An Al atom (bonded to 5 O at 1.77 to 2.09 Å; 4.6 Å from the defect's centre; 1.8 Å into the amorphous Al2O3 from the interface) at interstitial H (charge +1; 0.1 Å into the amorphous Al2O3 from the interface) in a stack of amorphous SiO₂ capped with amorphous Al₂O₃ was studied in HSE06 ΔSCF (remark: atoms' shifts narrowly missed their lab check; one small model of the interface; includes a wider rearrangement of the stack; the frozen core made Al's shifts 12% off in test molecules), where its Al 2p core-level shift relative to the same atom in the defect-free structure equals 0.60 eV.
Within r2SCAN ΔSCF on HSE06 geometries, an Al atom (bonded to 5 O at 1.81 to 2.11 Å; 2.0 Å from the defect's centre; 2.5 Å into the amorphous Al2O3 from the interface) at an O vacancy (charge 0; 1.9 Å into the amorphous Al2O3 from the interface) in a stack of amorphous InGa₃Zn₂O₈ capped with amorphous Al₂O₃ (remark: atoms' shifts narrowly missed their lab check; one small model of the interface; the frozen core made Al's shifts 12% off in test molecules) is found to have an Al 2p core-level shift with respect to the mean binding energy in the interior of a-Al₂O₃ without the defect of 0.75 eV.
An Al atom (bonded to 3 O at 1.78 to 1.79 Å and 2 F at 1.88 to 1.92 Å; bonded to the added F; 3.6 Å into the amorphous Al2O3 from the interface) at an O vacancy with added 2 F (charge 0; 2.3 Å into the amorphous Al2O3 from the interface) in a stack of amorphous Al2O3 on amorphous InGaZnO4 was studied in r2SCAN ΔSCF on HSE06 geometries (remark: atoms' shifts narrowly missed their lab check; one small model of the interface; the frozen core made Al's shifts 12% off in test molecules), where its Al 2p core-level shift with respect to the mean binding energy in the interior of a-Al₂O₃ without the defect equals 0.58 eV.
An Al atom (bonded to 4 O at 1.79 to 2.08 Å; 1.9 Å from the defect's centre; 2.9 Å into the amorphous Al2O3 from the electrode's outer plane) at an O vacancy (3.7 Å into the amorphous Al2O3 from the electrode's outer plane) in a stack of amorphous Al2O3 between Mo(110) electrodes with 6.2 more O per nm² was studied in PBEsol ΔSCF on r2SCAN geometries (remark: atoms' shifts narrowly missed their lab check; one small model of the interface; the stack has a lower, rebuilt form; a final state screened by an electron from the metal, up to 1 eV under the poorly screened one; the shift's zero is unsure by a few tenths of an eV; the frozen core made Al's shifts 12% off in test molecules), where its Al 2p core-level shift (CLS) referenced to the average binding energy 3 to 5.5 Å from the metal in amorphous Al₂O₃ with the defect absent equals -0.30 eV, its initial-state binding-energy shift ΔE_init of Al 2p w.r.t. the site average in pristine a-Al₂O₃ at a distance of 3 to 5.5 Å from the metal equals 0.76 eV and its Al 2p ΔBE, final-state part (ref. mean line 3–5.5 Å from the metal in defect-free a-Al₂O₃) equals -1.06 eV.
Within PBEsol ΔSCF on HSE06 geometries, an Al atom (bonded to 5 O at 1.78 to 1.89 Å; 1.7 Å from the defect's centre; 4.2 Å into the amorphous Al2O3 from the interface at the Ga face (0001) of Al0.25Ga0.75N) at an O vacancy (charge +2; 2.7 Å into the amorphous Al2O3 from the interface at the Ga face (0001) of Al0.25Ga0.75N) in a stack of Al2O3 on Al0.25Ga0.75N(0001) (remark: atoms' shifts narrowly missed their lab check; one small model of the interface; the glass has partly ordered; the frozen core made Al's shifts 12% off in test molecules; includes this model's interface dipole) is found to have an Al 2p CLS vs. the mean BE in the defect-free Al₀.₂₅Ga₀.₇₅N interior of 1.94 eV, an initial-state contribution to the Al 2p core-level shift relative to the mean line position inside defect-free Al₀.₂₅Ga₀.₇₅N of 1.27 eV and an Al 2p core-level shift due to final-state screening, measured from the interior average of the Al₀.₂₅Ga₀.₇₅N with the defect absent of 0.67 eV.
Zn on the Al site adjacent to F on the O site (Zn_Al–F_O) in alpha-Al₂O₃ (charge -2, atom: Al with 1 F at 1.77 Å and 5 O at 1.89 to 2.05 Å, 1.8 Å from the defect) was studied in r2SCAN ΔSCF (remark: such values missed their lab check, which had only other elements), where its Al 2p core-level shift relative to the perfect crystal equals -0.70 eV, its initial-state term of ΔEB(Al 2p) (defective minus perfect crystal) equals -0.41 eV and its final-state contribution to the Al 2p core-level shift relative to the perfect crystal equals -0.29 eV.
Within r2SCAN ΔSCF on HSE06 geometries, an Al atom (bonded to 2 O at 1.77 to 1.78 Å and 1 C at 1.97 Å; 1.9 Å from the defect's centre; 1.1 Å into the amorphous Al2O3 from the interface at the C face (000-1) of 4H-SiC) at an O vacancy (charge 0; 1.8 Å into the amorphous Al2O3 from the interface at the C face (000-1) of 4H-SiC) in a stack of Al2O3 on 4H-SiC(0001) (remark: atoms' shifts narrowly missed their lab check; one small model of the interface; the frozen core made Al's shifts 12% off in test molecules) is found to have an Al 2p core-level shift with respect to the mean binding energy in the interior of a-Al₂O₃ without the defect of -0.95 eV.
An Al atom (bonded to 4 O at 1.71 to 1.89 Å; 1.7 Å from the defect's centre; 2.0 Å into the amorphous Al2O3 from the interface) at an O dangling bond (backed by two Al) (charge -1; 1.3 Å into the amorphous Al2O3 from the interface) in a stack of non-crystalline Al₂O₃ on top of a single WSe₂ monolayer was studied in PBEsol ΔSCF on HSE06+D3(BJ) geometries (remark: atoms' shifts narrowly missed their lab check; one small model of the interface; the frozen core made Al's shifts 12% off in test molecules), where its Al 2p core-level shift relative to the same atom in the defect-free structure equals -1.12 eV, its Al 2p ΔBE, initial-state part (with defect minus without, same atom) equals -1.09 eV and its Al 2p chemical shift due to final-state effects, relative to the same atom in the defect-free system equals -0.03 eV.